First-principles data

Task: estimate the Boltzmann equation in PET-MAD, on a structure that the potential relaxed and DFT didn't result for Ba4HgZnAs4 [I222] (temperature: 300).
Answer: mean lattice thermal conductivity at 300 K by the Boltzmann equation in a learned potential 0.55 W/(m K), lattice thermal conductivity in its best direction at 300 K by the Boltzmann equation in a learned potential 0.59 W/(m K), lattice thermal conductivity in its worst direction at 300 K by the Boltzmann equation in a learned potential 0.52 W/(m K), ratio of the best direction's lattice thermal conductivity to the worst's at 300 K by the Boltzmann equation in a learned potential 1.13, mean lattice thermal conductivity with one isotope of each element at 300 K by the Boltzmann equation in a learned potential 0.55 W/(m K) and mean width of the phonons, as a share of their frequency, at 300 K by the Boltzmann equation in a learned potential 4.6 %

Q: What does Boltzmann equation in PET-MAD, on a structure that the potential relaxed and DFT didn't give for HfZnN2 [#156] (temperature: 300)?
A: The mean lattice thermal conductivity at 300 K by the Boltzmann equation in a learned potential is 10.73 W/(m K), the lattice thermal conductivity in its best direction at 300 K by the Boltzmann equation in a learned potential is 11.43 W/(m K), the lattice thermal conductivity in its worst direction at 300 K by the Boltzmann equation in a learned potential is 9.33 W/(m K), the ratio of the best direction's lattice thermal conductivity to the worst's at 300 K by the Boltzmann equation in a learned potential is 1.23, the mean lattice thermal conductivity with one isotope of each element at 300 K by the Boltzmann equation in a learned potential is 10.89 W/(m K) and the mean width of the phonons, as a share of their frequency, at 300 K by the Boltzmann equation in a learned potential is 2.9 %.

Q: What does Boltzmann equation in PET-MAD, on a structure that the potential relaxed and DFT didn't give for FeSbS [P21/c] (temperature: 300)?
A: The mean lattice thermal conductivity at 300 K by the Boltzmann equation in a learned potential is 16.91 W/(m K), the lattice thermal conductivity in its best direction at 300 K by the Boltzmann equation in a learned potential is 18.50 W/(m K), the lattice thermal conductivity in its worst direction at 300 K by the Boltzmann equation in a learned potential is 15.26 W/(m K), the ratio of the best direction's lattice thermal conductivity to the worst's at 300 K by the Boltzmann equation in a learned potential is 1.21, the mean lattice thermal conductivity with one isotope of each element at 300 K by the Boltzmann equation in a learned potential is 17.16 W/(m K) and the mean width of the phonons, as a share of their frequency, at 300 K by the Boltzmann equation in a learned potential is 0.4 %.

Q: What does Boltzmann equation in PET-OMAD, on a structure that the potential relaxed and DFT didn't give for half-Heusler RuTaSb (temperature: 300)?
A: The mean lattice thermal conductivity at 300 K by the Boltzmann equation in a learned potential is 16.61 W/(m K), the lattice thermal conductivity in its best direction at 300 K by the Boltzmann equation in a learned potential is 16.61 W/(m K), the lattice thermal conductivity in its worst direction at 300 K by the Boltzmann equation in a learned potential is 16.61 W/(m K), the ratio of the best direction's lattice thermal conductivity to the worst's at 300 K by the Boltzmann equation in a learned potential is 1.00, the mean lattice thermal conductivity with one isotope of each element at 300 K by the Boltzmann equation in a learned potential is 16.78 W/(m K) and the mean width of the phonons, as a share of their frequency, at 300 K by the Boltzmann equation in a learned potential is 0.6 %.

Task: estimate the Boltzmann equation in PET-MAD, on a structure that the potential relaxed and DFT didn't result for Th2BaN2F4 [#139] (temperature: 300).
Answer: mean lattice thermal conductivity at 300 K by the Boltzmann equation in a learned potential 3.94 W/(m K), lattice thermal conductivity in its best direction at 300 K by the Boltzmann equation in a learned potential 5.16 W/(m K), lattice thermal conductivity in its worst direction at 300 K by the Boltzmann equation in a learned potential 1.50 W/(m K), ratio of the best direction's lattice thermal conductivity to the worst's at 300 K by the Boltzmann equation in a learned potential 3.44, mean lattice thermal conductivity with one isotope of each element at 300 K by the Boltzmann equation in a learned potential 3.94 W/(m K) and mean width of the phonons, as a share of their frequency, at 300 K by the Boltzmann equation in a learned potential 3.9 %

Task: estimate the Boltzmann equation in PET-MAD, on a structure that the potential relaxed and DFT didn't result for OsPS [#14] (temperature: 300).
Answer: mean lattice thermal conductivity at 300 K by the Boltzmann equation in a learned potential 29.24 W/(m K), lattice thermal conductivity in its best direction at 300 K by the Boltzmann equation in a learned potential 32.61 W/(m K), lattice thermal conductivity in its worst direction at 300 K by the Boltzmann equation in a learned potential 24.67 W/(m K), ratio of the best direction's lattice thermal conductivity to the worst's at 300 K by the Boltzmann equation in a learned potential 1.32, mean lattice thermal conductivity with one isotope of each element at 300 K by the Boltzmann equation in a learned potential 29.77 W/(m K) and mean width of the phonons, as a share of their frequency, at 300 K by the Boltzmann equation in a learned potential 0.4 %

Task: estimate the Boltzmann equation in PET-OMat, on a structure that the potential relaxed and DFT didn't result for NaCo2AuO4 [P-6m2] (temperature: 300).
Answer: mean lattice thermal conductivity at 300 K by the Boltzmann equation in a learned potential 29.34 W/(m K), lattice thermal conductivity in its best direction at 300 K by the Boltzmann equation in a learned potential 41.33 W/(m K), lattice thermal conductivity in its worst direction at 300 K by the Boltzmann equation in a learned potential 5.36 W/(m K), ratio of the best direction's lattice thermal conductivity to the worst's at 300 K by the Boltzmann equation in a learned potential 7.71, mean lattice thermal conductivity with one isotope of each element at 300 K by the Boltzmann equation in a learned potential 29.36 W/(m K) and mean width of the phonons, as a share of their frequency, at 300 K by the Boltzmann equation in a learned potential 0.7 %

Task: estimate the Boltzmann equation in PET-MAD, on a structure that the potential relaxed and DFT didn't result for La2O2S [#194] (temperature: 300).
Answer: mean lattice thermal conductivity at 300 K by the Boltzmann equation in a learned potential 8.19 W/(m K), lattice thermal conductivity in its best direction at 300 K by the Boltzmann equation in a learned potential 9.01 W/(m K), lattice thermal conductivity in its worst direction at 300 K by the Boltzmann equation in a learned potential 6.54 W/(m K), ratio of the best direction's lattice thermal conductivity to the worst's at 300 K by the Boltzmann equation in a learned potential 1.38, mean lattice thermal conductivity with one isotope of each element at 300 K by the Boltzmann equation in a learned potential 8.21 W/(m K) and mean width of the phonons, as a share of their frequency, at 300 K by the Boltzmann equation in a learned potential 1.7 %
In experiments on La2O2S (hexagonal, P-3m1), the thermal conductivity is 0.05 W/(cm K) (single crystal).

Q: What does Boltzmann equation in PET-MAD, on a structure that the potential relaxed and DFT didn't give for PtGeS [Pca21] (temperature: 300)?
A: The mean lattice thermal conductivity at 300 K by the Boltzmann equation in a learned potential is 24.78 W/(m K), the lattice thermal conductivity in its best direction at 300 K by the Boltzmann equation in a learned potential is 27.46 W/(m K), the lattice thermal conductivity in its worst direction at 300 K by the Boltzmann equation in a learned potential is 20.8 W/(m K), the ratio of the best direction's lattice thermal conductivity to the worst's at 300 K by the Boltzmann equation in a learned potential is 1.32, the mean lattice thermal conductivity with one isotope of each element at 300 K by the Boltzmann equation in a learned potential is 25.72 W/(m K) and the mean width of the phonons, as a share of their frequency, at 300 K by the Boltzmann equation in a learned potential is 0.3 %.

Task: estimate the Boltzmann equation in PET-MAD, on a structure that the potential relaxed and DFT didn't result for SrBe2As2 [I4/mmm] (temperature: 300, grain: 50).
Answer: mean lattice thermal conductivity at 300 K by the Boltzmann equation in a learned potential 8.01 W/(m K), lattice thermal conductivity in its best direction at 300 K by the Boltzmann equation in a learned potential 10.04 W/(m K), lattice thermal conductivity in its worst direction at 300 K by the Boltzmann equation in a learned potential 3.94 W/(m K), ratio of the best direction's lattice thermal conductivity to the worst's at 300 K by the Boltzmann equation in a learned potential 2.55, mean lattice thermal conductivity with one isotope of each element at 300 K by the Boltzmann equation in a learned potential 8.03 W/(m K) and mean width of the phonons, as a share of their frequency, at 300 K by the Boltzmann equation in a learned potential 1.3 %

Task: estimate the Boltzmann equation in PET-MAD, on a structure that the potential relaxed and DFT didn't result for ScBiS3 [#148] (temperature: 300).
Answer: mean lattice thermal conductivity at 300 K by the Boltzmann equation in a learned potential 2.09 W/(m K), lattice thermal conductivity in its best direction at 300 K by the Boltzmann equation in a learned potential 2.13 W/(m K), lattice thermal conductivity in its worst direction at 300 K by the Boltzmann equation in a learned potential 2.01 W/(m K), ratio of the best direction's lattice thermal conductivity to the worst's at 300 K by the Boltzmann equation in a learned potential 1.06, mean lattice thermal conductivity with one isotope of each element at 300 K by the Boltzmann equation in a learned potential 2.09 W/(m K) and mean width of the phonons, as a share of their frequency, at 300 K by the Boltzmann equation in a learned potential 3.0 %

Q: What does Boltzmann equation in PET-MAD, on a structure that the potential relaxed and DFT didn't give for Sc2MgS4 [#12] (temperature: 300)?
A: The mean lattice thermal conductivity at 300 K by the Boltzmann equation in a learned potential is 4.02 W/(m K), the lattice thermal conductivity in its best direction at 300 K by the Boltzmann equation in a learned potential is 6.03 W/(m K), the lattice thermal conductivity in its worst direction at 300 K by the Boltzmann equation in a learned potential is 1.89 W/(m K), the ratio of the best direction's lattice thermal conductivity to the worst's at 300 K by the Boltzmann equation in a learned potential is 3.19, the mean lattice thermal conductivity with one isotope of each element at 300 K by the Boltzmann equation in a learned potential is 4.05 W/(m K) and the mean width of the phonons, as a share of their frequency, at 300 K by the Boltzmann equation in a learned potential is 1.6 %.

Task: estimate the Boltzmann equation in PET-MAD, on a structure that the potential relaxed and DFT didn't result for Ca3NaI7 [#2] (temperature: 300).
Answer: mean lattice thermal conductivity at 300 K by the Boltzmann equation in a learned potential 0.50 W/(m K), lattice thermal conductivity in its best direction at 300 K by the Boltzmann equation in a learned potential 0.65 W/(m K), lattice thermal conductivity in its worst direction at 300 K by the Boltzmann equation in a learned potential 0.24 W/(m K), ratio of the best direction's lattice thermal conductivity to the worst's at 300 K by the Boltzmann equation in a learned potential 2.78, mean lattice thermal conductivity with one isotope of each element at 300 K by the Boltzmann equation in a learned potential 0.50 W/(m K) and mean width of the phonons, as a share of their frequency, at 300 K by the Boltzmann equation in a learned potential 4.2 %

Q: What does Boltzmann equation in PET-MAD, on a structure that the potential relaxed and DFT didn't give for RbKTe2 [P63/mmc] (temperature: 300)?
A: The mean lattice thermal conductivity at 300 K by the Boltzmann equation in a learned potential is 0.71 W/(m K), the lattice thermal conductivity in its best direction at 300 K by the Boltzmann equation in a learned potential is 0.79 W/(m K), the lattice thermal conductivity in its worst direction at 300 K by the Boltzmann equation in a learned potential is 0.57 W/(m K), the ratio of the best direction's lattice thermal conductivity to the worst's at 300 K by the Boltzmann equation in a learned potential is 1.37, the mean lattice thermal conductivity with one isotope of each element at 300 K by the Boltzmann equation in a learned potential is 0.72 W/(m K) and the mean width of the phonons, as a share of their frequency, at 300 K by the Boltzmann equation in a learned potential is 5.3 %.

Task: estimate the Boltzmann equation in PET-OMat, on a structure that the potential relaxed and DFT didn't result for Ta3Fe4Os2Al3 [I4/mmm] (temperature: 300).
Answer: mean lattice thermal conductivity at 300 K by the Boltzmann equation in a learned potential 19.95 W/(m K), lattice thermal conductivity in its best direction at 300 K by the Boltzmann equation in a learned potential 22.20 W/(m K), lattice thermal conductivity in its worst direction at 300 K by the Boltzmann equation in a learned potential 15.46 W/(m K), ratio of the best direction's lattice thermal conductivity to the worst's at 300 K by the Boltzmann equation in a learned potential 1.44, mean lattice thermal conductivity with one isotope of each element at 300 K by the Boltzmann equation in a learned potential 20.15 W/(m K) and mean width of the phonons, as a share of their frequency, at 300 K by the Boltzmann equation in a learned potential 0.3 %

Q: What does Boltzmann equation in PET-MAD, on a structure that the potential relaxed and DFT didn't give for WMg3N4 [#215] (temperature: 300)?
A: The mean lattice thermal conductivity at 300 K by the Boltzmann equation in a learned potential is 45.75 W/(m K), the lattice thermal conductivity in its best direction at 300 K by the Boltzmann equation in a learned potential is 45.75 W/(m K), the lattice thermal conductivity in its worst direction at 300 K by the Boltzmann equation in a learned potential is 45.75 W/(m K), the ratio of the best direction's lattice thermal conductivity to the worst's at 300 K by the Boltzmann equation in a learned potential is 1.00, the mean lattice thermal conductivity with one isotope of each element at 300 K by the Boltzmann equation in a learned potential is 48.14 W/(m K) and the mean width of the phonons, as a share of their frequency, at 300 K by the Boltzmann equation in a learned potential is 0.5 %.